With PBEsol+DMFT, we obtain for tetragonal Mn2Cu3 (#139) (keeping the Mn2Au3 lattice) a calculated band gap of 0.00 eV. Calculations on trigonal TiCo2Si6 (#164) (under biaxial strain of -3% in the (11-20) plane) with DFT-PBEsol yield a density of states within about 0.2 eV of the Fermi level of 0.364 states/eV per atom, an energy relative to the unstrained cell of 22.95 meV/atom and a mean in-plane stress, positive in tension of -8.861 GPa. With DFT (LDA), we obtain for orthorhombic BaPbTi2O6 (#38) (remark: doubtful: it includes the strain energy of another functional's geometry) an energy of formation of -3.04 eV/atom. With MACE-MPA-0 (machine-learned potential), we obtain for cubic Cs2RbCrF6 (#225) a shear modulus (Hill average) of 13.23 GPa, a Young's modulus (Hill average) of 34.68 GPa, an elastic constant C11 of 60.54 GPa, an elastic constant C12 of 15.51 GPa, an elastic constant C44 of 9.13 GPa and a Poisson's ratio (Hill average) of 0.311. Calculations on GaSe (P63/mmc) with PET-OMat-S (machine-learned potential) yield an energy of formation of -0.31 eV/atom. Measurements on GaSe (phase not stated) find a formation enthalpy of -0.759 eV/atom (298 K, combustion calorimetry). Calculations on tetragonal VFeGa (#107) with HSEsol yield a bulk modulus of 224 GPa. With r2SCAN+rVV10, we obtain for orthorhombic Ti2NbPt (#40) a density of states within about 0.2 eV of the Fermi level of 0.724 states/eV per atom. With MACE-MPA-0 (machine-learned potential), we obtain for full-Heusler ZrCo2Ga (Fm-3m) a volume of 13.9 Å³/atom. Calculations on tetragonal MgCdSc3Ag (#139) (under biaxial strain of +1% in the (110) plane) with DFT-r2SCAN yield a volume of 21.7 Å³/atom. With PET-OMat-S (machine-learned potential), we obtain for hexagonal Pt2Si3 (#194) an energy of formation of -0.54 eV/atom. Calculations on cubic CrSi (#198) (uniaxial [110] strain of -4.5%, laterally clamped) with MACE-MPA-0 (machine-learned potential) yield an energy relative to the unstrained cell of 24.88 meV/atom and a uniaxial stress, positive in tension of -13.79 GPa. Calculations on monoclinic BaPbIn4O8 (#6) with SevenNet-l3i5 (machine-learned potential) yield a lowest optical phonon at the zone centre (negative if imaginary) of 31.81 cm⁻¹. Calculations on Cs4RuO4 (C2/m) with DFT-PBEsol yield a net moment of 0.22 μB/atom. Calculations on orthorhombic PbSiGe2 (#38) with WC yield a density of states within about 0.2 eV of the Fermi level of 0.086 states/eV per atom. Calculations on hexagonal Mg2ZnBN3 (#194) with AM05 yield an energy of formation of -0.80 eV/atom. With DD-RSH-CAM, we obtain for KC2N2I (C2/m) a calculated band gap of 7.81 eV. With AM05, we obtain for trigonal Pd2TeSe6 (#162) a volume of 20.9 Å³/atom. Calculations on hexagonal LiAlC (#194) with DFT-r2SCAN yield a calculated band gap of 2.17 eV. Calculations on triclinic BaAu2SiS3Se (#1) (P1 atomic arrangement with 50% mixed pairs) with PET-OMat-S (machine-learned potential) yield a volume of 26.3 Å³/atom. With PET-OMAD-S (machine-learned potential), we obtain for monoclinic In3GaP3Sb (#8) (ε_[010] = -1.5%, uniaxial) an energy relative to the unstrained cell of 1.165 meV/atom and a uniaxial stress, positive in tension of -0.967 GPa. Calculations on RbCN (Pmmn) with DFT (LDA) yield a transverse speed of sound in a polycrystal of 1.386 km/s and an elastic Debye temperature of 162.6 K. With MACE-MPA-0 (machine-learned potential), we obtain for tetragonal IrPt4Ni3 (#139) a bulk modulus of 243 GPa. Calculations on HfTi3O8 (C222) with DFT-r2SCAN (remark: doubtful) yield a hole mass (harmonic mean over directions) of 2.475 m_e. With SevenNet-l3i5 (machine-learned potential), we obtain for monoclinic Sc6SnGeTe4 (#12) a lowest optical phonon at the zone centre (negative if imaginary) of 48.94 cm⁻¹. Calculations on tetragonal Ti8Co3Ag (#123) with PET-OMat-S (machine-learned potential) yield an energy of formation of -0.24 eV/atom. With DFT-r2SCAN, we obtain for CdMnTe2 (Cm) (-2% biaxial strain in the (001) plane) a hole mass (harmonic mean over directions) of 0.342 m_e, a largest spin moment on one atom of 4.361 μB, an energy relative to the unstrained cell of 5.941 meV/atom and a mean in-plane stress, positive in tension of -1.404 GPa. Calculations on cubic TaCo4Cu (#216) with PET-OMat-S (machine-learned potential) yield a shear modulus (Hill average) of 78.50 GPa, a Young's modulus (Hill average) of 207.1 GPa, an elastic constant C11 of 281.4 GPa, an elastic constant C12 of 145.4 GPa, an elastic constant C44 of 86.41 GPa and a Poisson's ratio (Hill average) of 0.319. With r2SCANh, we obtain for monoclinic Sr2CaHf3O9 (#6) a calculated band gap of 5.72 eV. With DFT-PBEsol, we obtain for orthorhombic RuFeNi4 (#47) an energy of formation of 0.02 eV/atom. With HSE06@PBE, we obtain for In2AlP3 (Imm2) (on the lattice of In2AlAs3) a calculated smallest direct gap of 1.362 eV. Calculations on Mg3Hg2SeTe4 (R3m) with DFT-r2SCAN yield a mean electron mass of 0.09 m_e. Calculations on Pt3Ag5 (P4/mmm) with DFT (LDA) yield an energy of formation of 0.00 eV/atom.